r2SCAN meta-GGA predicts that 2 added H at a regular Si-Si bond near the Si4O5N2/Si(001) interface (0.1 Å deep in a-Si4O5N2, measured from interface 2) (remark: one site in one model; shallow levels aren't counted) has a defect charge stable across the Si bandgap of 0.00 e.
TASK predicts that V_O near the interfaces of a HfO2/SiO2 bilayer on Si(001) (0.1 Å into amorphous HfO2 from interface 3 (the second SiO2/HfO2 interface), site bonded to 2 Hf + 1 Si) (remark: one site in one model; shallow levels aren't counted) has a defect charge stable across the Si bandgap of 0.00 e.
r2SCAN meta-GGA predicts that (Si2O)≡Si• + H near the interface of Hf0.5Zr0.5O2/SiO2 on Si(001) (in the silicon, 0.6 Å away from interface 1 with SiO2, top (001) face) (remark: one site in one model; shallow levels aren't counted; a lower structure may be missing) has a defect charge stable across the Si bandgap of 0.00 e.
TASK gives In on Si's site near the interface of SiO2 on Si(001) (model 3) (depth in Si = 3.4 Å, relative to interface 1) (remark: one site in one model; shallow levels aren't counted) a defect charge stable across the Si bandgap of -1 e.
HSE06 hybrid DFT predicts that HfO2/Si(001) interface with a nearby oxygen vacancy (1.1 Å inside the amorphous HfO2 layer from interface 1, the top (001) Si face) (remark: one site in one model; shallow levels aren't counted) has a defect charge stable across the Si bandgap of 0.00 e.
HISS predicts that an O vacancy near the interface of Si2N2O on Si(001) (4.0 Å into the amorphous Si2N2O from interface 1, at a site bonded to 2 Si) (remark: one site in one model; shallow levels aren't counted) has a defect charge stable across the Si bandgap of 0.00 e.
HSE06 hybrid DFT predicts that the B_Si–H complex near the Si(001)/Si3N4 interface (depth in Si = 3.8 Å, relative to interface 1) (remark: one site in one model; shallow levels aren't counted) has a defect charge stable across the Si bandgap of 0.00 e.
HISS gives interstitial O near the interface of ZrO2/SiO2 on Si(001) (2.3 Å into the amorphous SiO2 from interface 3, the second interface of SiO2 with ZrO2, bonded to 1 O + 1 Si at charge 0) (remark: one site in one model; shallow levels aren't counted) a defect charge stable across the Si bandgap of 0.00 e.